Simulation summary

1. Hf3Mo3Sn2 (space group R32), +1.2% biaxial strain in the (11-20) plane: r2SCAN meta-GGA D(E) averaged from about 0.2 eV below to about 0.2 eV above EF 0.934 states/eV per atom, total energy per atom referenced to zero strain 3.414 meV atom⁻¹, average in-plane normal stress (+ tensile, − compressive) 2.391 GPa
2. ordered KGeCl1.5Br1.5 (space group P-4m2, #115), at the lattice parameters of Rb2Ge2Cl3Br3: GGA-PBEsol theoretical E_gap 0.35 eV
3. TaNbCo4 (space group R-3m), +3% biaxial strain in the (0001) plane: AM05 net magnetization 0.22 μB/atom
4. K2Si4O9 (space group P-1), -2.4% uniaxial strain along [100], other dimensions held: GGA-PBEsol total energy per atom referenced to zero strain 2.168 meV atom⁻¹, σ (uniaxial, tension positive) -1.492 GPa